DFT results

Ba3MgLa3Se8 (R-3m), neutral Se vacancy (6-fold site), 30-atom cell; DFT (PBEsol); D(E) averaged from about 0.4 eV below to about 0.4 eV above E_F 0.349 states/eV per atom